Computed values

PBEsol on rescaled r²SCAN geometries predicts that a freestanding (0001) thin film (t = 1.11 nm) of MoP (molybdenum monophosphide) (space group P$\bar{6}$m2) (7 atomic layers thick, Mo-terminated top and bottom, top side covered with 5.5 ordered O adatoms per nm², current in the [1$\bar{1}$00] direction at 300 K) (remark: not checked against measurements) has a ballistic electrical conductance per unit width with a rigid -0.2 eV shift of the Fermi level of 10.1 G₀/nm, a ballistic electrical conductance per unit width with a rigid -0.1 eV shift of the Fermi level of 9.70 G₀/nm, a ballistic electrical conductance per unit width with a rigid +0.1 eV shift of the Fermi level of 7.12 G₀/nm and a ballistic electrical conductance per unit width with a rigid +0.2 eV shift of the Fermi level of 6.98 G₀/nm. ωB97X-D3(BJ) predicts that gaseous B(OH)2⁺ (singlet, cation of: dihydroxoboron) has a net atomic charge of boron in the Hirshfeld scheme of 0.67 e and a partial charge per OH ligand by Hirshfeld partitioning of 0.17 e. LAK on r²SCAN geometries gives an O atom (bonded to 2 In, 1 Ga and 1 Zn; 3.58 Å from the defect) at an O vacancy holding one H (charge -1; as H on metal; the missing O was bonded to 1 In and 2 Ga; nearest metals Ga at 1.4 Å, In at 1.9 Å, Ga at 2.1 Å, In at 3.4 Å and Ga at 3.5 Å) in amorphous multicomponent oxide with In, Ga and Zn cations in a mole ratio of 1:4:1 (remark: such values missed their lab check; a learned potential made the glass; metals trap two of the electrons, and in HSE06 such forms are almost never as stable as charge +1) a ¹⁷O QCC (C_Q) of -3.49 MHz. ωB97M(2) with measured sublimation enthalpies and rev-vdW-DF2's formation energy of the solid predicts that the reaction Ni(iPr-dad)2(g) + 2 SiH3CH3(g) → NiSi2(s) + 8/3 CH3C(CH2)NH2(g) + 4/3 CH2CNH(g) + 11/3 C2H4(g) + 10/3 H2(g) (iPr-dad: 1,4-diisopropyl-1,4-diazabutadiene) (remark: the same calculation in ωB97M-V missed its lab check) has a 298 K reaction enthalpy of 4.99 eV. HSE06 hybrid DFT gives Ge$_{\mathrm{S}}$ in 1T-hafnium(IV) sulfide a shortest Ge–Hf bond length, q = -2 of 2.59 Å and a displacement of Ge from the lattice site in charge state -2 of 0.30 Å. optB88-vdW//rev-vdW-DF2 gives the surface reaction CHCHCHCHCCH* + O* ⟶ CHCCHCHCCH* + OH* on the Mo(111) slab (remark: not checked against measurements) a reaction energy at infinite separation of the adsorbed species of -0.30 eV. DLPNO-CCSD(T)/CBS//B3LYP-D4 plus ωB97M-V/SMD solvation gives the aqueous reaction H3PO4 + Y(OH)2(OYF(OH)(H2O))(H2O) → YF(OH)(OP(O)(OH)2)(H2O) + Y(OH)3(H2O) (un-ionized molecules at 1 M in pure water, without explicit solvation) (remark: checked against only a few measurements) a ΔG at 25 °C of -35.2 kJ mol⁻¹. ωB97M-V/SMD//B3LYP-D4 with 12 explicit outer waters plus a DLPNO-CCSD(T) correction found without them gives the reaction [ScF$_2$(H$_2$O)$_4$]⁺ + F⁻ ⇌ [ScF$_3$(H$_2$O)$_3$] + H$_2$O in aqueous solution (remark: the same calculation in ωB97M-V/SMD missed its lab check; the method's mean absolute error on like measurements is 2.3 log units) a log10 of the stability constant at 25 °C of 2.8. r2SCAN meta-GGA predicts that an In atom (neighbours O at 2.05, 2.11, 2.13 and 2.19 Å; nearest metal Zn at 2.73 Å; 2.05 Å from the defect) at an O vacancy (charge +1; the missing O was bonded to 2 In and 2 Zn; nearest metals Zn at 2.0 Å, In at 2.0 Å, In at 2.1 Å, Zn at 2.2 Å and Zn at 3.1 Å) in amorphous multicomponent oxide with In, Ga and Zn cations in a mole ratio of 5:1:6 (remark: not checked against measurements; a learned potential made the glass; it may ionize in a larger cell; this method's Ga and In couplings were 30 to 70% too small in two measured radicals; the isotropic part lacks core polarization; this form is never the stable one in HSE06) has an isotropic part of the ¹¹⁵In hyperfine tensor of 1313 MHz, a principal hyperfine parameter A$_{ii}$ of ¹¹⁵In (smallest in magnitude) of 1262 MHz, a middle eigenvalue of the In-115 hyperfine matrix (ordered by magnitude) of 1270 MHz and a strongest principal hyperfine coupling to the indium-115 nucleus of 1406 MHz. r²SCAN ΔSCF on r²SCAN+rVV10 geometries predicts that an N atom (in C6H18N3Si; bonded to 2 C and Si) of reacted SiH(NMe2)3 (split into C6H18N3Si (on Co) and H (on Co)) on adsorbate-free Co(0001) (adsorbed at a surface density of 1.19 × 10¹⁴ per cm²) (remark: not checked against measurements; other products may be lower; the hole is probably overscreened in this small cell) has a N 1s core-level shift (CLS) referenced to N with 2 C and one Si as bonded neighbors in the free SiH(NMe2)3 molecule, corrected by adding the work function of the adsorbate-free surface of -0.30 eV and a final-state (screening) part of the N 1s shift (relative to N bonded to 2 C and Si in gaseous SiH(NMe2)3, after adding the adsorbate-free surface's work function) of -1.85 eV. DFT (PBEsol) predicts that perovskite SrTiO$_3$ with 2 Al substituting for Ti and 1 O vacancy per 8 formula units (lowest arrangement found, stress-free, space group Amm2, pseudocubic axes a ≤ b ≤ c, single domain at 0 K and fixed strain) (remark: the same calculation in r2SCAN+rVV10 missed its lab check; a very soft mode makes the permittivity uncertain along one axis; functionals disagree over twofold along one direction; the cell is polar, so this may be a frozen ferroelectric's response; omits the quantum motion that keeps real SrTiO3 non-polar) has a lowest principal value of the static dielectric constant κ of 94.1, a median eigenvalue of the static permittivity tensor ε$_s$ of 107 and an ε$_{static}$ (largest eigenvalue) of 3000. RPBE on r²SCAN+rVV10 geometries gives single Zn adatom on a free-standing pristine 1T-SnS$_2$ monolayer (remark: the same calculation in r2SCAN+rVV10 missed its lab check; may not be converged) a ΔE$_{TS}$ for atom permeation, referenced to the gas-phase atom of 2.90 eV. rev-vdW-DF2 predicts that the reaction Al(CH3)2(Cp)* → Al(CH3)(Cp)* + CH3* on Al-terminated γ-TiAl(110) (remark: this method missed its lab check; the saddle has no imaginary mode on a rigid slab) has an activation energy from the adsorbed reactant of 0.00 eV and an E$_{TS}$ relative to the gas-phase reactant of -1.13 eV. RPBE ΔSCF on r²SCAN+rVV10 geometries gives an O atom (bonded to C, and to Al and Ru of the surface) of intact adsorbed HCHO on clean RuAl(110) surface (adsorbed at a surface density of 1.00 × 10¹⁴ per cm²) (remark: not checked against measurements) a BE(O 1s) + Φ(adsorbate-free surface) − BE(O 1s, O bonded to C in HCHO gas) of -3.73 eV. HSE06+D3(BJ)//r²SCAN+rVV10 gives 6-atom copper cluster on the (111) surface of silicon, each top Si atom capped by one H (before reaction with the surface) (remark: the same calculation in r2SCAN+rVV10 missed its lab check; a larger cell may hold a lower, longer shape; rests on an intact structure that is metastable against reacting with the surface) an energy of the heaped or upright form less the flat-lying form of -0.11 eV. PBE0-D3(BJ)/SMD//B3LYP-D4 gives the aqueous cleavage of the Si-N bond of Si(OH)2-NH in the ring Si(OH)2NH(SiH2NH)3 (a cluster model of silicon nitride) by F⁻ (3 additional explicit water molecules, 1 M etchant, associative mechanism) (remark: this method missed its lab check; the change with temperature is unreliable; ωB97M-V's Si-N barriers are far below those from measured etch rates) a base-10 logarithm of the per-bond Eyring rate in s⁻¹ at 80 °C and an etchant concentration of 1 mol L⁻¹ of -0.4.